Simulation summary

[r²SCAN] hexagonal DyCdGa (P-62m): plasma energy (a) = 1.2 eV, plasma energy (c) = 2.5 eV
[r²SCAN] tetragonal Ti5GaAl4 (P4/mmm): plasma energy (a) = 5.2 eV, plasma energy (c) = 4.2 eV
[r²SCAN] LaAg2Zn3 (P6/mmm): plasma energy = 5.1 eV, root mean square Fermi speed = 0.64 ×10⁶ m/s, coupling weighted logarithmic mean phonon energy = 9.8 meV, coupling weighted root mean square phonon energy = 11 meV, lambda times mean square phonon energy = 73 meV², phonon energy below which half of lambda lies = 8.8 meV
[r²SCAN] L12 TiAl3 (Pm-3m): plasma energy = 6.0 eV, root mean square Fermi speed = 0.64 ×10⁶ m/s, states of both spins at Fermi level = 0.52 per eV per atom, electron phonon coupling lambda = 0.33, transport electron phonon coupling = 0.38, phonon energy below which half of the transport coupling lies = 29 meV
[r²SCAN] orthorhombic Hf3C2N (Immm): plasma energy (a) = 5.8 eV, plasma energy (b) = 6.1 eV, plasma energy (c) = 5.6 eV
[r²SCAN] orthorhombic ScNiSi3 (Cmmm): plasma energy (a) = 5.0 eV, plasma energy (b) = 2.6 eV, plasma energy (c) = 4.7 eV
[r²SCAN] hexagonal Y3Ir2AuIn3 (P-62m): plasma energy = 4.0 eV, root mean square Fermi speed = 0.42 ×10⁶ m/s, states of both spins at Fermi level = 0.76 per eV per atom, electron phonon coupling lambda = 0.64, transport electron phonon coupling = 0.62, phonon energy below which half of the transport coupling lies = 11 meV
[r²SCAN] rhombohedral WMo3 (R-3m): plasma energy (a) = 8.1 eV, plasma energy (c) = 8.2 eV
[PBEsol + spin-orbit coupling] cubic PtGa (P213): plasma energy = 2.8 eV, root mean square Fermi speed = 0.46 ×10⁶ m/s, states of both spins at Fermi level = 0.21 per eV per atom, electron phonon coupling lambda = 0.22, transport electron phonon coupling = 0.23, phonon energy below which half of the transport coupling lies = 10 meV
[PBEsol + spin-orbit coupling] tetragonal MgZrBi (P4/nmm): plasma energy = 2.8 eV, root mean square Fermi speed = 0.54 ×10⁶ m/s, coupling weighted logarithmic mean phonon energy = 15 meV, coupling weighted root mean square phonon energy = 18 meV, lambda times mean square phonon energy = 31 meV², phonon energy below which half of lambda lies = 18 meV
[r²SCAN] tetragonal BaZn2Si2 (I4/mmm): plasma energy = 3.9 eV, root mean square Fermi speed = 0.86 ×10⁶ m/s, coupling weighted logarithmic mean phonon energy = 18 meV, coupling weighted root mean square phonon energy = 23 meV, lambda times mean square phonon energy = 160 meV², phonon energy below which half of lambda lies = 17 meV
[r²SCAN] Zr6GaBi2 (P-62m): plasma energy = 1.8 eV, root mean square Fermi speed = 0.28 ×10⁶ m/s, coupling weighted logarithmic mean phonon energy = 15 meV, coupling weighted root mean square phonon energy = 19 meV, lambda times mean square phonon energy = 68 meV², phonon energy below which half of lambda lies = 18 meV
[PBEsol + spin-orbit coupling] tetragonal BaPdSn3 (I4mm): plasma energy = 4.4 eV, root mean square Fermi speed = 0.75 ×10⁶ m/s, coupling weighted logarithmic mean phonon energy = 10 meV, coupling weighted root mean square phonon energy = 12 meV, lambda times mean square phonon energy = 50 meV², phonon energy below which half of lambda lies = 10 meV
[r²SCAN] YCd3 (Fm-3m): plasma energy = 5.4 eV, root mean square Fermi speed = 0.91 ×10⁶ m/s, coupling weighted logarithmic mean phonon energy = 8.5 meV, coupling weighted root mean square phonon energy = 11 meV, lambda times mean square phonon energy = 40 meV², phonon energy below which half of lambda lies = 7.9 meV
[r²SCAN] monoclinic MoO2: plasma energy = 2.4 eV, root mean square Fermi speed = 0.40 ×10⁶ m/s, states of both spins at Fermi level = 0.15 per eV per atom, electron phonon coupling lambda = 0.22, transport electron phonon coupling = 0.25, phonon energy below which half of the transport coupling lies = 42 meV
[r²SCAN] monoclinic Ir4Si5 (P21/m): plasma energy = 3.5 eV, root mean square Fermi speed = 0.71 ×10⁶ m/s, coupling weighted logarithmic mean phonon energy = 15 meV, coupling weighted root mean square phonon energy = 23 meV, lambda times mean square phonon energy = 170 meV², phonon energy below which half of lambda lies = 11 meV
[r²SCAN] hexagonal Zr2CSb (P63/mmc): plasma energy = 4.8 eV, root mean square Fermi speed = 0.57 ×10⁶ m/s, coupling weighted logarithmic mean phonon energy = 17 meV, coupling weighted root mean square phonon energy = 28 meV, lambda times mean square phonon energy = 440 meV², phonon energy below which half of lambda lies = 17 meV
[r²SCAN] hexagonal Pt2SnSi2 (P63/mmc): plasma energy (a) = 6.7 eV, plasma energy (c) = 4.7 eV
[PBEsol + spin-orbit coupling] rhombohedral Pt2Te3 (R-3m): plasma energy = 3.5 eV, root mean square Fermi speed = 0.64 ×10⁶ m/s, states of both spins at Fermi level = 0.27 per eV per atom, electron phonon coupling lambda = 0.25, transport electron phonon coupling = 0.23, phonon energy below which half of the transport coupling lies = 12 meV
[r²SCAN] tetragonal Sc5SiSe4 (I4/m): plasma energy = 4.1 eV, root mean square Fermi speed = 0.51 ×10⁶ m/s, coupling weighted logarithmic mean phonon energy = 20 meV, coupling weighted root mean square phonon energy = 23 meV, lambda times mean square phonon energy = 170 meV², phonon energy below which half of lambda lies = 21 meV
[PBEsol + spin-orbit coupling] tetragonal Mg2RhAu (P4/mmm): plasma energy (a) = 5.1 eV, plasma energy (c) = 4.7 eV
[r²SCAN] hexagonal SrNi3Ge2 (P63/mmc): plasma energy (a) = 5.9 eV, plasma energy (c) = 1.2 eV
[PBEsol] cubic Fe13Si3 (Pm-3m): plasma energy (carriers by spin, majority) = 2.5 eV, states at Fermi level (carriers by spin, majority) = 0.53 per eV per atom, electron phonon coupling lambda (carriers by spin, majority) = 0.28, transport electron phonon coupling (carriers by spin, majority) = 0.30, plasma energy (carriers by spin, minority) = 2.0 eV, states at Fermi level (carriers by spin, minority) = 0.30 per eV per atom
[r²SCAN] La8GeAs3Se4 (R-3m): plasma energy (a) = 3.7 eV, plasma energy (c) = 3.7 eV